We ran DFT-PBE on PrOI (P4/nmm) (remark: 4f moments left out) and found that its net magnetic moment μ is 0.0 μB per atom. We ran DFT-PBE on Hf3GeB4 (P-6m2) and found that its B0 is 195 GPa.